First-principles data

DFT (r2SCAN) predicts that the (110) surface of RbKCl2 (Fm-3m) (10.8 Å film) has a calculated band gap of 5.1 eV.
HISS gives Y2Te3 (Fddd) a calculated band gap of 1.5 eV.
hybrid DFT (HSE06) gives SnGe5Si5C (Cm) a calculated band gap of 0.0 eV.
HSE12s gives the (110) surface of Ag9Cu (Pmmm) (6.9 Å film) a calculated band gap of 0.0 eV.